{"compound": "substrate-free HfO2 film 6 cation layers thick, cut parallel to the (-111) plane of the monoclinic P21/c crystal", "system": "bare slab, 2 Gd_Hf + 1 V_O per 44 Å² cell, Gd in the topmost cation layer", "method": "one-shot HSE06 on r2SCAN+rVV10 orbitals and geometries", "remark": "the same calculation in r2SCAN+rVV10 missed its lab check", "segregation energy E_seg relative to the centre of the film (negative if favourable) [eV per Gd]": -1.220}